Calculated properties

With PBE0-D3(BJ)/SMD//B3LYP-D4, we obtain for the Ge–H bond-breaking reaction of SiGe with HF in aqueous media (cluster model: Ge(GeH₃)(SiH₃)₂–H) (1 M etchant, +3 explicit H2O, direct reaction, no adduct formed) (remark: this method missed its lab check; the change with temperature is unreliable; ωB97M-V's barriers for Ge and SiGe are far above those from measured etch rates) a base-10 logarithm of the per-bond Eyring rate in s⁻¹ at 80 °C and an etchant concentration of 1 mol L⁻¹ of -10.0.
With LC-ωPBE-D3(BJ)/SMD//B3LYP-D4, we obtain for Ga–O scission by HF(aq) in a cluster model of In, Ga, Zn or Sn oxide such as IGZO or ITO (Ga(OH)₂(H₂O)–OSn(OH)₃) (plus 3 explicit H2O, etchant conc. 1 M, route beginning with attachment of the incoming group to the metal) (remark: this method missed its lab check; the change with temperature is unreliable; the metal has fewer neighbors than in many solids, so may react far more easily than its film; the metal may hold too few waters; ωB97M-V's barriers on metals are below measured ones; forms with a further bridge, which can be much lower, were left out) a base-10 logarithm of the per-bond Eyring rate in s⁻¹ at 80 °C and an etchant concentration of 1 mol L⁻¹ of 8.3.
Calculations on the Si(OSiH₃)(SiH₃)₂-H + H₂O₂ + HCl reaction in water oxidizing the Si-H bond (cluster model of silicon's native oxide) (extra explicit H2O: 3, etchant: 1 M and preassociated, oxidation: multistep) with LC-ωPBE-D3(BJ)/SMD//B3LYP-D4 (remark: this method missed its lab check; the change with temperature is unreliable) yield a log₁₀(k_TST/s⁻¹) per bond (80 °C, [preassociated etchant] = 1 M) of -7.6.
With r2SCAN-D4/SMD//B3LYP-D4, we obtain for Si–Si bond rupture in aqueous medium with NH₂O⁻ as the etching species (silicon represented by the cluster Si(SiH₃)₃–SiH₃) (associative pathway, 3 additional explicit waters, etchant concentration 1 mol/L) (remark: this method missed its lab check; the change with temperature is unreliable) a base-10 logarithm of the per-bond Eyring rate in s⁻¹ at 80 °C and an etchant concentration of 1 mol L⁻¹ of -2.3.
Calculations on the reaction Si(OSiH₃)₃-OH + HO₂⁻ (aq, Si-O cleavage, anion O-O bond kept, SiO₂ cluster model) (associative pathway, 3 additional explicit waters, etchant concentration 1 mol/L) with PBE0-D3(BJ)/SMD//B3LYP-D4 (remark: this method missed its lab check; the change with temperature is unreliable) yield a base-10 logarithm of the per-bond Eyring rate in s⁻¹ at 80 °C and an etchant concentration of 1 mol L⁻¹ of 1.6.
With r2SCAN-D4/SMD//B3LYP-D4, we obtain for the cleavage by aqueous H₃PO₄ of the Hf–N bond in a HfF₃-NH₂ cluster modeling the oxidized surface of hafnium nitride (plus 3 explicit H2O, etchant conc. 1 M, route beginning with attachment of the incoming group to the metal) (remark: this method missed its lab check; the change with temperature is unreliable; the metal has fewer neighbors than in many solids, so may react far more easily than its film; the metal may hold too few waters; ωB97M-V's barriers on metals are below measured ones) a base-10 logarithm of the per-bond Eyring rate in s⁻¹ at 80 °C and an etchant concentration of 1 mol L⁻¹ of 5.4 and a base-10 logarithm of the per-bond Eyring rate in s⁻¹ at 160 °C and an etchant concentration of 1 mol L⁻¹ of 6.7.
With LC-ωPBE-D3(BJ)/SMD//B3LYP-D4, we obtain for the aqueous cleavage of the Si-N bond of Si(NH2)(OH)2-NHSiH3 (a cluster model of silicon nitride) by water (helped by H3PO4) (3 further explicit waters, etchant at 1 mol/L, associative path) (remark: this method missed its lab check; the change with temperature is unreliable; another of the molecules may react from a side branch more easily; ωB97M-V's Si-N barriers are far below those from measured etch rates) a base-10 logarithm of the per-bond Eyring rate in s⁻¹ at 80 °C and an etchant concentration of 1 mol L⁻¹ of 7.6 and a base-10 logarithm of the per-bond Eyring rate in s⁻¹ at 160 °C and an etchant concentration of 1 mol L⁻¹ of 7.6.
With ωB97M-V/SMD//B3LYP-D4, we obtain for aqueous etching of the Hf–O linkage of the cluster Hf(OH)₃-OY(OH)₂(H₂O), a model of doped or mixed HfO₂, by HF (plus 3 explicit H2O, etchant conc. 1 M, route beginning with attachment of the incoming group to the metal) (remark: this method missed its lab check; a structure keeps a stray imaginary mode; the metal has fewer neighbors than in many solids, so may react far more easily than its film; the metal may hold too few waters; ωB97M-V's barriers on metals are below measured ones; forms with a further bridge, which can be much lower, were left out) a base-10 logarithm of the per-bond Eyring rate in s⁻¹ at 25 °C and an etchant concentration of 1 mol L⁻¹ of 2.8.
With LC-ωPBE-D3(BJ)/SMD//B3LYP-D4, we obtain for the wet-etch step in which OH⁻ breaks the Ge-Ge bond of Ge(OH)-Ge at a corner of a ten-atom germanium cluster terminated by H (cluster model of the (111) Ge face), in aqueous solution (1 M etchant, +3 explicit H2O, direct reaction, no adduct formed) (remark: this method missed its lab check; the change with temperature is unreliable; ωB97M-V's barriers for Ge and SiGe are far above those from measured etch rates) a base-10 logarithm of the per-bond Eyring rate in s⁻¹ at 80 °C and an etchant concentration of 1 mol L⁻¹ of -4.4.
With r2SCAN-D4/SMD//B3LYP-D4, we obtain for oxidation by aqueous HO₂⁻ of the Si–H bond in silicon modeled as a SiH(SiH₃)₂–H cluster (2 extra explicit H2O, [etchant] = 1 M, multistep oxidation pathway) (remark: this method missed its lab check; the change with temperature is unreliable) a base-10 logarithm of the per-bond Eyring rate in s⁻¹ at 80 °C and an etchant concentration of 1 mol L⁻¹ of 5.6.
Calculations on the aqueous cleavage of the Sn-N bond of SnF3-NHSn(OH)3 (a cluster model of the oxidised surface of a nitride of Sn) by acid hydrolysis with H3O⁺ (3 further explicit waters, etchant at 1 mol/L, hydrolysis) with ωB97M-V/C-PCM//B3LYP-D4 (remark: this method missed its lab check; the change with temperature is unreliable; the metal has fewer neighbors than in many solids, so may react far more easily than its film; the metal may hold too few waters; ωB97M-V's barriers on metals are below measured ones; forms with a further bridge, which can be much lower, were left out) yield a base-10 logarithm of the per-bond Eyring rate in s⁻¹ at 80 °C and an etchant concentration of 1 mol L⁻¹ of -1.5 and a base-10 logarithm of the per-bond Eyring rate in s⁻¹ at 160 °C and an etchant concentration of 1 mol L⁻¹ of 1.2.
Calculations on the aqueous oxidation of the Si-H bond of Si-H on the dimer of a nine-atom cage cut from Si(100) and capped with H (a cluster model of silicon) by H2SO5 (3 extra explicit H2O, preassociated etchant at 1 mol/L, concerted oxidation) with ωB97M-V/C-PCM//B3LYP-D4 (remark: this method missed its lab check; the change with temperature is unreliable; B3LYP-D4 and ωB97M-V disagree, so the saddle may be misplaced; probably too high, as this functional overestimates saddles with a long O-O bond) yield a log₁₀(k_TST/s⁻¹) per bond (80 °C, [preassociated etchant] = 1 M) of -10.2 and a log₁₀(k_TST/s⁻¹) per bond (130 °C, [preassociated etchant] = 1 M) of -8.4.
With ωB97M-V/C-PCM//B3LYP-D4, we obtain for the aqueous cleavage of the Ge-O bond of Ge(OH)3-OSiH3 (a cluster model of SiGe's oxide) by water (4 further explicit waters, in pure water, associative path) (remark: this method missed its lab check; the change with temperature is unreliable) a log10 of the Eyring rate constant per bond (s⁻¹) in pure water at 80 °C of 1.9 and a log10 of the Eyring rate constant per bond (s⁻¹) in pure water at 160 °C of 1.7.
Calculations on aqueous-phase scission of the silicon–germanium bond in SiF₃-Ge(GeH₃)₃ (a molecular model for SiGe) by the HF₂⁻ ion (associative pathway, 3 additional explicit waters, etchant concentration 1 mol/L) with ωB97M-V/C-PCM//B3LYP-D4 (remark: this method missed its lab check; the change with temperature is unreliable; rough, as its top isn't a saddle; ωB97M-V's barriers for Ge and SiGe are far above those from measured etch rates) yield a base-10 logarithm of the per-bond Eyring rate in s⁻¹ at 80 °C and an etchant concentration of 1 mol L⁻¹ of 5.2.
Calculations on the aqueous cleavage of the Si-N bond of Si(NHSiH3)(NH2)2-NHSiH3 (a cluster model of silicon nitride) by F⁻ with NH4⁺ (3 further explicit waters, etchant at 1 mol/L, its parts already together, associative path) with r2SCAN-D4/SMD//B3LYP-D4 (remark: this method missed its lab check; the change with temperature is unreliable; probably overstates the barrier, as another protonated group would leave first; ωB97M-V's Si-N barriers are far below those from measured etch rates) yield a log₁₀(k_TST/s⁻¹) per bond (80 °C, [preassociated etchant] = 1 M) of 4.7.
Calculations on the cleavage of the Sn–O bond by H₃PO₄ in water for the Sn(OH)₂F-OSn(OH)₃ cluster model of SnO₂ (plus 3 explicit H2O, etchant conc. 1 M, route beginning with attachment of the incoming group to the metal) with r2SCAN-D4/SMD//B3LYP-D4 (remark: this method missed its lab check; the change with temperature is unreliable; rough, as its top isn't a saddle; the metal has fewer neighbors than in many solids, so may react far more easily than its film; the metal may hold too few waters; ωB97M-V's barriers on metals are below measured ones; forms with a further bridge, which can be much lower, were left out) yield a base-10 logarithm of the per-bond Eyring rate in s⁻¹ at 80 °C and an etchant concentration of 1 mol L⁻¹ of 3.8 and a base-10 logarithm of the per-bond Eyring rate in s⁻¹ at 160 °C and an etchant concentration of 1 mol L⁻¹ of 5.5.
With ωB97M-V/C-PCM//B3LYP-D4, we obtain for the aqueous oxidation of the Si-Si bond of Si(OH)3-SiH(SiH3)2 (a cluster model of silicon) by HO2⁻ (3 further explicit waters, etchant at 1 mol/L, multistep oxidation) (remark: this method missed its lab check; the change with temperature is unreliable) a base-10 logarithm of the per-bond Eyring rate in s⁻¹ at 80 °C and an etchant concentration of 1 mol L⁻¹ of 7.6.
With PBE0-D3(BJ)/SMD//B3LYP-D4, we obtain for the Si–Si bond-breaking reaction between OH⁻ and SiF₃-Si(SiH₃)(GeH₃)₂, a cluster model for SiGe, in water (associative pathway, 3 additional explicit waters, etchant concentration 1 mol/L) (remark: this method missed its lab check; the change with temperature is unreliable) a base-10 logarithm of the per-bond Eyring rate in s⁻¹ at 80 °C and an etchant concentration of 1 mol L⁻¹ of 5.4.
With r2SCAN-D4/SMD//B3LYP-D4, we obtain for the aqueous-phase reaction of H2O with GeH₂(GeH₃)-GeH₃ (Ge cluster model) that breaks the Ge-Ge bond (2 additional explicit water molecules, pure water, direct pathway without an adduct) (remark: this method missed its lab check; the change with temperature is unreliable; ωB97M-V's barriers for Ge and SiGe are far above those from measured etch rates) a log10 of the Eyring rate constant per bond (s⁻¹) in pure water at 80 °C of -13.3 and a log10 of the Eyring rate constant per bond (s⁻¹) in pure water at 160 °C of -9.9.
Calculations on the aqueous cleavage of the Si-C bond of Si(OH)3-CH2Si(OH)3 (a cluster model of SiC or SiCO) by HF (3 further explicit waters, etchant at 1 mol/L, associative path) with ωB97M-V/C-PCM//B3LYP-D4 (remark: this method missed its lab check; the change with temperature is unreliable) yield a base-10 logarithm of the per-bond Eyring rate in s⁻¹ at 80 °C and an etchant concentration of 1 mol L⁻¹ of -11.0.
Calculations on the NH₃-mediated oxidation of the Si-H linkage of cluster SiH₂(GeH₃)-H (SiGe model) by H₂O₂ in H2O (extra explicit H2O: 3, etchant: 1 M and preassociated, oxidation: multistep) with ωB97M-V/C-PCM//B3LYP-D4 (remark: this method missed its lab check; the change with temperature is unreliable) yield a log₁₀(k_TST/s⁻¹) per bond (80 °C, [preassociated etchant] = 1 M) of -5.5.
With ωB97M-V/C-PCM//B3LYP-D4, we obtain for aqueous-phase scission of the silicon–oxygen bond in SiF₃-OSi(OH)₃ (a molecular model for SiO₂) by the HF₂⁻ ion (associative pathway, 6 additional explicit waters, etchant concentration 1 mol/L) (remark: this method missed its lab check; the change with temperature is unreliable) a base-10 logarithm of the per-bond Eyring rate in s⁻¹ at 80 °C and an etchant concentration of 1 mol L⁻¹ of 8.7.
Calculations on H₃PO₄-assisted hydrolysis of the Si–N bond in the silicon nitride cluster model Si(NH₂)₃-NH₂ in aqueous solution (associative pathway, 3 additional explicit waters, etchant concentration 1 mol/L) with r2SCAN-D4/SMD//B3LYP-D4 (remark: this method missed its lab check; the change with temperature is unreliable; ωB97M-V's Si-N barriers are far below those from measured etch rates) yield a base-10 logarithm of the per-bond Eyring rate in s⁻¹ at 80 °C and an etchant concentration of 1 mol L⁻¹ of 8.0 and a base-10 logarithm of the per-bond Eyring rate in s⁻¹ at 160 °C and an etchant concentration of 1 mol L⁻¹ of 9.1.
Calculations on Mo–O bond cleavage in MoO₂(OH)-OMoO₂OH (a cluster model of MoO₃) by F⁻ in aqueous solution (1 additional explicit water molecule(s), 1 M etchant, pathway starting with coordination of the new group to the metal) with r2SCAN-D4/SMD//B3LYP-D4 (remark: this method missed its lab check; the change with temperature is unreliable; the metal has fewer neighbors than in many solids, so may react far more easily than its film; the metal may hold too few waters; with so few waters the barrier may be far off; ωB97M-V's barriers on metals are below measured ones; forms with a further bridge, which can be much lower, were left out) yield a base-10 logarithm of the per-bond Eyring rate in s⁻¹ at 80 °C and an etchant concentration of 1 mol L⁻¹ of 9.0.
With PBE0-D3(BJ)/SMD//B3LYP-D4, we obtain for the aqueous cleavage of the Si-N bond of Si(NHSiH3)2(NH2)-NHSiH3 (a cluster model of silicon nitride) by H3PO4 with H3O⁺ (3 further explicit waters, etchant at 1 mol/L, its parts already together, associative path) (remark: this method missed its lab check; the change with temperature is unreliable; ωB97M-V's Si-N barriers are far below those from measured etch rates) a log₁₀(k_TST/s⁻¹) per bond (80 °C, [preassociated etchant] = 1 M) of 5.9 and a log₁₀(k_TST/s⁻¹) per bond (160 °C, [preassociated etchant] = 1 M) of 6.8.
Calculations on Ge–O bond cleavage in Ge(OH)₃-OGe(OH)₃ (a cluster model of GeO₂) by F⁻ in aqueous solution (associative pathway, 4 additional explicit waters, etchant concentration 1 mol/L) with LC-ωPBE-D3(BJ)/SMD//B3LYP-D4 (remark: this method missed its lab check; the change with temperature is unreliable) yield a base-10 logarithm of the per-bond Eyring rate in s⁻¹ at 80 °C and an etchant concentration of 1 mol L⁻¹ of 2.9.
With DLPNO-CCSD(T)/CBS//B3LYP-D4 plus ωB97M-V/SMD solvation, we obtain for the Ge-H bond of GeH₃-H broken by aqueous HF₂⁻ in the presence of NH₄⁺ (with 3 extra waters treated explicitly, 1 mol L⁻¹ preassembled etchant, direct pathway involving no adduct) (remark: this method missed its lab check; the change with temperature is unreliable; ωB97M-V's barriers for Ge and SiGe are far above those from measured etch rates) a log₁₀(k_TST/s⁻¹) per bond (80 °C, [preassociated etchant] = 1 M) of -9.6.
Calculations on the Ge-Ge bond-breaking attack of HF₂⁻(aq) on the Ge(OH)F₂-GeH₃ cluster model of germanium (associative pathway, 3 additional explicit waters, etchant concentration 1 mol/L) with LC-ωPBE-D3(BJ)/SMD//B3LYP-D4 (remark: this method missed its lab check; the change with temperature is unreliable; B3LYP-D4 and ωB97M-V disagree, so the saddle may be misplaced; ωB97M-V's barriers for Ge and SiGe are far above those from measured etch rates) yield a base-10 logarithm of the per-bond Eyring rate in s⁻¹ at 80 °C and an etchant concentration of 1 mol L⁻¹ of -12.3.
With r2SCAN-D4/SMD//B3LYP-D4, we obtain for the cleavage of the Ga–N bond by HCl in water for the GaF₂(H₂O)-NHGa(OH)₂(H₂O) cluster model of GaN (explicit solvation by 3 extra waters, 1 molar etchant in preassociated form, bond from metal to entering group formed first) (remark: this method missed its lab check; the change with temperature is unreliable; the metal has fewer neighbors than in many solids, so may react far more easily than its film; the metal may hold too few waters; ωB97M-V's barriers on metals are below measured ones; forms with a further bridge, which can be much lower, were left out) a log₁₀(k_TST/s⁻¹) per bond (80 °C, [preassociated etchant] = 1 M) of 4.3.
Calculations on the aqueous cleavage of the Si-O bond of Si(CH=CH2)(CH3)2-OSiH3 (a cluster model of a silylated oxide or low-k film) by OH⁻ (3 further explicit waters, etchant at 1 mol/L, associative path) with r2SCAN-D4/SMD//B3LYP-D4 (remark: this method missed its lab check; the change with temperature is unreliable) yield a base-10 logarithm of the per-bond Eyring rate in s⁻¹ at 80 °C and an etchant concentration of 1 mol L⁻¹ of 2.0.
Calculations on the aqueous cleavage of the Ta-O bond of TaO(OH)2-OTaO(OH)2 (a cluster model of Ta2O5) by NH3 (3 further explicit waters, etchant at 1 mol/L, a path on which the metal first binds the new group) with r2SCAN-D4/SMD//B3LYP-D4 (remark: this method missed its lab check; the change with temperature is unreliable; the metal has fewer neighbors than in many solids, so may react far more easily than its film; the metal may hold too few waters; ωB97M-V's barriers on metals are below measured ones; forms with a further bridge, which can be much lower, were left out) yield a base-10 logarithm of the per-bond Eyring rate in s⁻¹ at 80 °C and an etchant concentration of 1 mol L⁻¹ of 3.0.
With r2SCAN-D4/SMD//B3LYP-D4, we obtain for Si–O bond scission by water in the low-k SiOCH cluster model Si(CH₃)(OH)₂–OSiH₃ under aqueous conditions (6 additional explicit water molecules, pure water, associative mechanism) (remark: this method missed its lab check; the change with temperature is unreliable) a log10 of the Eyring rate constant per bond (s⁻¹) in pure water at 80 °C of -1.6 and a log10 of the Eyring rate constant per bond (s⁻¹) in pure water at 160 °C of -0.9.